Calculated properties

At the r²SCAN+rVV10 level, charge-compensated Lu-doped tetragonal Hf0.5Zr0.5O2 (P42/nmc) with Lu on 6.25% of cation sites and vacancies on 1.56% of O sites (clamped to the polar phase's (001) plane at +2% biaxial strain, in its own lowest orientation, one quasi-random Hf15Zr15Lu2O63 cell) (remark: the tetragonal cell is distorted, and is tetragonal only on average) shows an average AIM (Bader) charge of Lu of 2.22 e, an average AIM (Bader) charge of Hf of 2.71 e, an average AIM (Bader) charge of Zr of 2.68 e and an average AIM (Bader) charge of O of -1.35 e.
According to r²SCAN+rVV10, Hf0.5Zr0.5O2 in the orthorhombic Pbcn structure with 6.25% Lu on the cation sublattice and 1.56% charge-compensating vacancies on the O sublattice (stress-free, one quasi-random Hf15Zr15Lu2O63 cell) has an average AIM (Bader) charge of Lu of 2.21 e, an average AIM (Bader) charge of Hf of 2.73 e, an average AIM (Bader) charge of Zr of 2.69 e and an average AIM (Bader) charge of O of -1.36 e.
At the r²SCAN+rVV10 level, charge-compensated Lu-doped tetragonal ZrO2 (P42/nmc) with Lu on 6.25% of cation sites and vacancies on 1.56% of O sites (clamped to the polar phase's (001) plane at 0% biaxial strain, in its own lowest orientation, one quasi-random Zr30Lu2O63 cell) shows an average AIM (Bader) charge of Lu of 2.24 e, an average AIM (Bader) charge of Zr of 2.69 e and an average AIM (Bader) charge of O of -1.35 e.
According to r²SCAN+rVV10, monoclinic HfO2, space group P21/c, doped with lutetium (6.25% of cation sites) and containing 1.56% compensating oxygen vacancies (stress-free, one quasi-random Hf30Lu2O63 cell) has an average AIM (Bader) charge of Lu of 2.20 e, an average AIM (Bader) charge of Hf of 2.72 e and an average AIM (Bader) charge of O of -1.36 e.